Computed values

HSE06 predicts that Cu2S5Sr2Th (space group C2/m) has a volume per atom of 23 Å3/atom.
r2SCAN+U predicts that the (111) surface of SrCuO2 (space group Cmcm) has a surface energy γ of 0.8 J/m^2.
r2SCAN gives Mg2N3Nb (space group P21/c) a density of 4.83 g/cc, an E_hull (compound itself excluded from the hull) of 11 meV/atom and an atomization energy per atom of 5.27 eV atom⁻¹.
r2SCAN+D4 gives AsSb3Te6 (space group P21/m) a theoretical bandgap energy of 0.2 eV.
r2SCAN+rVV10 gives the (10-10) surface of Sc5CuIn3 (space group P63/mcm) a surface energy γ of 1.5 J/m^2.
r2SCAN, harmonic predicts that Bi2O5Ti (space group Cmc21) has a r2SCAN frequency of the lowest optical mode at Γ (negative values denote imaginary frequencies) of 59 cm^-1, a frequency of the top phonon branch at Γ at the r2SCAN level, ignoring LO-TO splitting of 864 cm^-1, a minimum r2SCAN phonon frequency at cell-doubling zone-boundary points (negative if imaginary) of 31 cm^-1, a most negative vibrational frequency with the r2SCAN meta-GGA (0 if all frequencies are real) of 0 cm^-1, a max. phonon freq. (r2SCAN) of 879 cm^-1 and an average phonon frequency ⟨ω⟩ calculated with r2SCAN of 306 cm^-1.
r2SCAN gives CuNi3O6 (space group R3) a shear modulus μ of 82 GPa and a modulus of elasticity in tension of 220 GPa.
a learned potential, harmonic, on a structure that the potential relaxed and DFT didn't predicts that Ca16TiGe15N32 (space group I-4) has a wavenumber of the lowest-lying q = 0 optical phonon computed with an ML potential (negative for an unstable mode) of -32 cm^-1, an ω_max(Γ) (MLIP, no LO-TO splitting) of 829 cm^-1, a lowest phonon frequency at cell-doubling wavevectors from a machine-learning potential (negative if imaginary) of 26 cm^-1, a most negative phonon frequency (MLIP, 0 if no imaginary modes) of -32 cm^-1 and a maximum phonon frequency (machine-learning potential) of 871 cm^-1.
r2SCAN gives the cubic AsCa3N(211) surface a surface energy γ of 1.1 J/m^2.
r2SCAN+U predicts that O7WY3 (space group Cmcm) has a compression modulus of 163 GPa.
r2SCAN+U gives GeMnO4Zn (space group Pnma) a compression modulus of 128 GPa.
HSE06 predicts that GeSe4Y2 (space group Fd-3m) has a theoretical bandgap energy of 1.6 eV.